1. CoNi3 (R-3m), +2.4% equibiaxial strain in (0001): PBEsol cell volume per atom 10.8 Å3/atom
2. Mg3CuGa2Al3 (P-62m): PBEsol cell volume per atom 17.3 Å3/atom